Computed values

Ag₂SiTe₃ (Cmc2₁) / r2SCAN+rVV10 and r2SCAN / elastic constant (C44): 11.5 GPa / elastic constant (C55): 12.8 GPa / elastic constant (C66): 13.4 GPa
wurtz-stannite Cu₂FeSiS₄ / r2SCAN and HSE06 / elastic constant (C44): 29.1 GPa / elastic constant (C55): 28.2 GPa / elastic constant (C66): 29.7 GPa